First-principles data

Crystal; Symmetry; System; Theory; Remark; Highest optical phonon frequency at Γ [cm-1]
LiGeTaO5; C2/c; -; PBEsol; without LO-TO splitting; 908
tetragonal MgTaSb; P4/nmm, No. 129; -; PBEsol; without LO-TO splitting; 253
tetragonal TbZnSn2; P4/nmm, No. 129; -; r2SCAN; without LO-TO splitting; 169
monoclinic BaSr4N2Se2; C2/m, No. 12; -; MACE-MPA-0 (machine-learned potential); without LO-TO splitting; 324
monoclinic CdHgSeTe; Pm, No. 6; +1.6% [001] uniaxial strain; r2SCAN; without LO-TO splitting; 168
orthorhombic FeAl (iron monoaluminide); Imma, No. 74; biaxially strained by +3% in the (001) plane; r2SCAN; without LO-TO splitting; 374
rhombohedral MgMnC2O6; R-3, No. 148; -; PET-OMat-S (machine-learned potential); without LO-TO splitting; 1405
monoclinic ordered In0.5Al0.5Se; C2/m, No. 12; lattice fixed to that of InAlS2; PET-OMAD-S (machine-learned potential); without LO-TO splitting; 467
MgTe; P42/mnm; at 2 GPa; r2SCAN; without LO-TO splitting; 292
BaIn2; Imma; -0.75% biaxial strain in the (001) plane; PBEsol; without LO-TO splitting; 143
AuPt2Sn; P4/mmm; -; HSE06; without LO-TO splitting; 158
tetragonal BaWSe4; I4_1/amd, No. 141; under biaxial strain of +2% in the (001) plane, other dimensions fixed; PBEsol; without LO-TO splitting; 314
CdHg4Zn3Se8; R3m; -; PET-OMat-S (machine-learned potential); without LO-TO splitting; 208
Ra2MgSeO6; Fm-3m; -; PET-MAD-S 1.6 (machine-learned potential); without LO-TO splitting; 623
AlB2N3; P3m1; at 5 GPa; PBEsol; without LO-TO splitting; 1178
tetragonal MgZrZn; P4/nmm, No. 129; under biaxial strain of +3.6% in the (001) plane, other dimensions fixed; PET-MAD-S 1.6 (machine-learned potential); "doubtful: it relaxed to a cell whose proportions differ from the given one's by over 8%; without LO-TO splitting"; 221